Computed values

r2SCAN on a learned potential's geometries gives an additional S atom in a-TiN (averaged over the simulated samples) (remark: an unconverged hop may be higher; one hop may have a higher saddle; a learned potential made the glass) a mean hop length along the easiest endless path of 1.1 Å.